Simulation summary

crystal  space group  case  functional  result  expt.
orthorhombic BaGa2B2O7  Cmcm  -3% equibiaxial strain in (001)  HSE06  computed direct gap Eg,dir 6.106 eV; strain energy per atom 16.71 meV atom⁻¹; average of the two in-plane principal stresses (tension taken as positive) -7.158 GPa  -
scheelite-type YVO4  -  +1.2% equibiaxial strain in (100)  r2SCAN  computed direct gap Eg,dir 3.090 eV  unstrained YVO4 (I41/amd): band gap = 3.8 eV
trigonal ordered In0.5Al0.5N  P3m1  -  evGW0@r2SCAN  computed direct gap Eg,dir 2.338 eV  In0.5Al0.5N (alloy, wurtzite, P63mc): optical gap = 2.56 eV (film, sputtered on sapphire, degenerate n-type 10^20-10^21 cm-3, Burstein-Moss shifted)
triclinic PdPtSe2O6  P-1  uniaxially strained by -2% along [001]  B1WC  computed direct gap Eg,dir 2.656 eV  -